{"formula": "MgTi₂B₆", "sg": "C2/m", "xc": "DFT-r2SCAN", "density [g cm⁻³]": 3.88, "ΔE vs. competing phases [meV/atom]": 26, "cohesion energy [eV atom⁻¹]": 6.12, "DOS(EF) [per eV per atom]": 0.16}
{"formula": "TaGeSb", "sg": "P4/nmm", "xc": "revTPSS", "density [g cm⁻³]": 11.05, "DOS(EF) [per eV per atom]": 0.30}
{"formula": "YGe", "sg": "Cmcm", "xc": "DFT-r2SCAN", "density [g cm⁻³]": 5.46, "ΔE vs. competing phases [meV/atom]": 61, "cohesion energy [eV atom⁻¹]": 4.92, "DOS(EF) [per eV per atom]": 0.34}
{"formula": "BiSnNb₂S₄", "sg": "P3m1", "xc": "r2SCAN+rVV10", "density [g cm⁻³]": 6.21, "ΔE vs. competing phases [meV/atom]": 94, "cohesion energy [eV atom⁻¹]": 4.89, "DOS(EF) [per eV per atom]": 0.54}
{"formula": "Ba6Mg2MnSnMo2O18", "sg": "Immm", "xc": "DFT-r2SCAN", "density [g cm⁻³]": 6.38, "ΔE vs. competing phases [meV/atom]": 36, "cohesion energy [eV atom⁻¹]": 5.56}
{"formula": "Pd₆Au₃H", "sg": "Pmmn", "xc": "DFT-r2SCAN", "density [g cm⁻³]": 14.01, "ΔE vs. competing phases [meV/atom]": 50, "cohesion energy [eV atom⁻¹]": 3.76, "DOS(EF) [per eV per atom]": 0.86}
{"formula": "PtTi₅O₁₂", "sg": "P2/c", "xc": "r2SCAN+U", "density [g cm⁻³]": 5.58, "ΔE vs. competing phases [meV/atom]": 21}
{"formula": "Mn₁₁GaGe₁₁O₃₃(BO₃)", "sg": "P1", "xc": "r2SCANh", "density [g cm⁻³]": 4.95, "ΔE vs. competing phases [meV/atom]": 26}
{"formula": "Pb₁₈Ti₅TeO₃₆", "sg": "Cm", "xc": "r2SCAN+rVV10", "density [g cm⁻³]": 8.21, "cohesion energy [eV atom⁻¹]": 4.74}
{"formula": "GeTa₄S₈", "sg": "P6₃/mmc", "xc": "r2SCAN+rVV10", "density [g cm⁻³]": 6.80, "ΔE vs. competing phases [meV/atom]": -2, "cohesion energy [eV atom⁻¹]": 5.89, "DOS(EF) [per eV per atom]": 0.31}
{"formula": "Sr2Y2(CN2)5", "sg": "C2/m", "xc": "DFT-r2SCAN", "density [g cm⁻³]": 3.33, "ΔE vs. competing phases [meV/atom]": 17, "cohesion energy [eV atom⁻¹]": 6.08}
{"formula": "Sc2Zr2Tl2C3", "sg": "P-3m1", "xc": "DFT-r2SCAN", "density [g cm⁻³]": 7.81, "ΔE vs. competing phases [meV/atom]": 2, "cohesion energy [eV atom⁻¹]": 5.89, "DOS(EF) [per eV per atom]": 0.16}
{"formula": "HfW₈Al", "sg": "P4/m", "xc": "DFT-r2SCAN", "density [g cm⁻³]": 17.15, "ΔE vs. competing phases [meV/atom]": 122, "cohesion energy [eV atom⁻¹]": 7.35, "DOS(EF) [per eV per atom]": 0.49}
{"formula": "Sr₂Bi", "sg": "I4̄2d", "observed": "Sr2Bi (La2Sb type, I4/mmm): density = 5.75 g/cm³ (X-ray diffraction)", "xc": "DFT-r2SCAN", "density [g cm⁻³]": 4.95, "ΔE vs. competing phases [meV/atom]": 74, "cohesion energy [eV atom⁻¹]": 2.85}
{"formula": "Pb₂Si₂O₇", "sg": "C2", "xc": "DFT-r2SCAN", "density [g cm⁻³]": 6.59, "ΔE vs. competing phases [meV/atom]": 62, "cohesion energy [eV atom⁻¹]": 5.27}
{"formula": "NiNb7S16", "sg": "P2/m", "xc": "r2SCAN+rVV10", "density [g cm⁻³]": 4.42, "ΔE vs. competing phases [meV/atom]": 36, "cohesion energy [eV atom⁻¹]": 5.34}